Computed values

Al4CoIr2 [C2/m] by r²SCAN → mean distance from the Al site to its 5 nearest neighbours 2.532 Å